Computed values

| Formula | Symmetry | System | Functional | Remark | Formation enthalpy [eV] |
|---|---|---|---|---|---|
| orthorhombic ordered GaP0.75As0.25 | P2221 | neutral Ga vacancy (V(Ga)) (next to 2 As and 2 P), 32-atom supercell, referenced to the pure elements | PBEsol | - | 3.60 |
| rhombohedral Ca3 N8 Nb3 Ta1 | R-3m | neutral Ta-on-Nb antisite defect (Ta(Nb)), 30-atom supercell, referenced to the pure elements | HSE06 | doubtful: it includes the strain energy of another functional's geometry | -0.40 |
| monoclinic Ca2 Fe1 Ir1 O6 | C2/m | neutral Fe vacancy (V(Fe)), 40-atom supercell, referenced to the pure elements | LDA | not the ground state; doubtful: it includes the strain energy of another functional's geometry | 4.18 |
| triclinic Mg1 Pb1 Se2 | P-1 | neutral Se vacancy (V(Se)) (next to 2 Mg and 4 Pb), 32-atom supercell, referenced to the pure elements | LDA | doubtful: it includes the strain energy of another functional's geometry | 2.67 |
| tetragonal O2 Pb1 Zr2 | I4/mmm | neutral Zr-on-Pb antisite defect (Zr(Pb)), 25-atom supercell, referenced to the pure elements | PBEsol | - | 1.41 |
| orthorhombic Al1 In5 P4 Sb2 | Pmm2 | neutral Al-on-Sb antisite defect (Al(Sb)), 24-atom supercell, referenced to the pure elements | SOGGA | doubtful: it includes the strain energy of another functional's geometry | 1.89 |
| tetragonal Ir6 Ru1 V1 | P4/mmm | neutral Ir-on-Ru antisite defect (Ir(Ru)), 32-atom supercell, referenced to the pure elements | HSE06 | doubtful: it includes the strain energy of another functional's geometry | 0.12 |
| cubic Al3 Np1 | Pm-3m | neutral Np vacancy (V(Np)), 32-site supercell, μ_Al at the Al-rich limit | PET-OMat-S (machine-learned potential) | - | 1.04 |
| trigonal S2 Se8 Sn4 Zr1 | P3m1 | neutral Sn vacancy (V(Sn)) (site 4 of 4), 45-atom supercell, referenced to the pure elements | LAK | doubtful: it includes the strain energy of another functional's geometry | 5.71 |
| tetragonal Pt4 Sc2 Si3 Zn1 | P-4m2 | neutral interstitial Pt (Pt(i)), 30-atom supercell, referenced to the pure elements | r²SCAN+SOC | doubtful: it includes the strain energy of another functional's geometry | 0.36 |
| trigonal C1 Cr2 Hf4 N5 | P-3m1 | neutral interstitial C (C(i)), 48-atom supercell, referenced to the pure elements | r²SCAN-L | doubtful: it includes the strain energy of another functional's geometry | 3.51 |
| trigonal Ba3 Bi2 Na3 P1 | P31m | neutral Na vacancy (V(Na)), 27-atom supercell, referenced to the pure elements | SOGGA11 | doubtful: it includes the strain energy of another functional's geometry | 1.52 |
| HfGa2-type TiAl2 | - | neutral Al vacancy (V(Al)) (next to 6 Al and 6 Ti), 24-site supercell, μ_Ti at the Ti-rich limit | TPSS | doubtful: it includes the strain energy of another functional's geometry | 1.88 |
| orthorhombic Bi1 Ca1 Na3 Sb2 Sr2 | Amm2 | neutral Bi vacancy (V(Bi)), 36-atom supercell, referenced to the pure elements | vdW-DF2 | doubtful: it includes the strain energy of another functional's geometry | 3.08 |
| orthorhombic Ir3 O8 Ru1 | Immm | neutral O vacancy (V(O)) (site 1 of 3), 24-atom supercell, referenced to the pure elements | MACE-MPA-0 (machine-learned potential) | - | 3.77 |
| monoclinic Al9 Mo1 Nb1 Ta1 | Cm | neutral Ta-on-Al antisite defect (Ta(Al)) (next to 8 Al, 3 Mo and 1 Ta), 36-atom supercell, referenced to the pure elements | r2SCAN | - | 1.89 |
| tetragonal Hf1 Pt6 Sc1 | P4/mmm | neutral Sc vacancy (V(Sc)), 32-atom supercell, referenced to the pure elements | HSE06 | doubtful: it includes the strain energy of another functional's geometry | 5.74 |
| orthorhombic Cu1 Mg3 Pd1 | Cmcm | neutral Cu-on-Mg antisite defect (Cu(Mg)) (site 2 of 3), 30-atom supercell, referenced to the pure elements | OFR2 | doubtful: it includes the strain energy of another functional's geometry | 0.69 |
| triclinic Ba1 Mn1 O7 P2 | P-1 | neutral P vacancy (V(P)) (site 1 of 2), 44-atom supercell, referenced to the pure elements | r²SCAN+rVV10 | - | 9.33 |
| monoclinic Nb1 Ru3 Ta5 W3 | Pm | neutral Ta-on-Ru antisite defect (Ta(Ru)) (site 3 of 3), 24-atom supercell, referenced to the pure elements | PET-MAD-S 1.6 (machine-learned potential) | - | 0.99 |
| La2Rh4AgSb3 | P-4m2 | neutral La-on-Rh antisite (site 2 of 3), 30-atom cell, from the pure elements | PET-OMAD-S (machine-learned potential) | doubtful: it relaxed to a cell whose proportions differ from the given one's by over 8% | 1.38 |
| MgLaPd2Zn | I-4m2 | neutral Mg-on-Zn antisite, 25-atom cell, from the pure elements | HSE06 | doubtful: it includes the strain energy of another functional's geometry | 0.08 |
| rhombohedral Ir1 Li1 O6 Pb2 | R3 | neutral interstitial Li (Li(i)), 30-atom supercell, referenced to the pure elements | LDA | doubtful: it includes the strain energy of another functional's geometry | -2.32 |
| monoclinic ordered In0.25Ga0.25Al0.5N | C2/m | neutral N vacancy (V(N)) (next to 3 Al, 2 Ga and 1 In), 32-atom supercell, referenced to the pure elements | optB88-vdW | doubtful: it includes the strain energy of another functional's geometry | 3.32 |
| rhombohedral B1 P1 Pt6 Sr2 | R-3m | neutral interstitial P (P(i)), 30-atom supercell, referenced to the pure elements | AM05 | doubtful: it includes the strain energy of another functional's geometry | 0.15 |
| Mo1 S6 Sn1 W1 | - | neutral S vacancy (V(S)) (next to 1 Mo and 2 Sn) in a sheet, 27-atom supercell, referenced to the pure elements | SevenNet-l3i5 (machine-learned potential) | - | 0.77 |
| monoclinic As1 Ga2 In4 P5 | Cm | neutral In vacancy (V(In)) (site 1 of 4), 36-atom supercell, referenced to the pure elements | LDA | doubtful: it includes the strain energy of another functional's geometry | 3.82 |
| trigonal Bi1 Ge1 Na1 Te3 | P3m1 | neutral interstitial Bi (Bi(i)), 24-atom supercell, referenced to the pure elements | r2SCAN | - | 3.11 |
| CdZnSiO4 | Cm | neutral Cd vacancy (6-fold site), 28-atom cell, from the pure elements | MACE-MPA-0+D3(BJ) (machine-learned potential) | - | 3.08 |
| Al2PAs | P3m1 | neutral P vacancy (site 2 of 4), 64-atom cell, from the pure elements | PBEsol | - | 3.93 |
| NaAlP2S6 | Fdd2 | neutral S vacancy (site 2 of 3), 40-atom cell, from the pure elements | r2SCAN | - | 1.62 |
| orthorhombic ordered Cd0.375Hg0.375Zn0.25Se | Cmm2 | neutral Zn vacancy (V(Zn)) (site 1 of 2), 32-atom supercell, referenced to the pure elements | r2SCAN | - | 3.36 |